Simulation summary

DFT (r2SCAN) gives neutral hydrogen in an interstitial position (H_i) in WHfCN (space group #156) (36-atom cell) a maximum displacement of a host atom from its unrelaxed position of 0.060 Å.